PET-OMAD-S (machine-learned potential) gives Sr$_{2}$Al$_{2}$Si$_{2}$P$_{3}$N$_{3}$ (P1) an incompressibility of 104 GPa.
r2SCAN meta-GGA predicts that GaN (Cmc2$_{1}$) has an incompressibility of 194 GPa. Experimentally, GaN (wurtzite, P63mc) has a bulk modulus of 195 GPa.
PET-OMat-S (machine-learned potential) predicts that Cu$_{2}$SiS$_{3}$ (Imm2) has an incompressibility of 79 GPa.
PET-OMAD-S (machine-learned potential) predicts that SnPbTe$_{2}$ (P4/mmm) has an incompressibility of 43 GPa.
PET-OMat-S (machine-learned potential) gives Sr$_{2}$Cu$_{2}$In (Immm) an incompressibility of 35 GPa.
HSEsol gives YIrAl (P-62m) an incompressibility of 135 GPa.
SevenNet-l3i5 (machine-learned potential) predicts that WCo4Al3 (I4/mmm) has an incompressibility of 201 GPa.
GGA-PBEsol predicts that Hf$_{2}$MoIn (P4/mmm) has an incompressibility of 134 GPa.